Simulation summary

1. ZrCoAs [#216]: DFT (r2SCAN) density ρ 7.65 g/cm^3, energy relative to the most stable decomposition products -3 meV atom⁻¹, cohesive energy per atom 5.32 eV/atom